Formula  Space group  Case  Theory  Result
SiO2  I-4m2  +1.5% biaxial strain in the (100) plane, other dimensions held  non-SCC DFTB (tight binding)  strain-induced change in total energy 4.669 meV per atom; mean biaxial stress (tension positive) 2.463 GPa
Fe2CoCu  No. 65  -  GGA-PBEsol  enthalpy of formation 0.09 eV atom⁻¹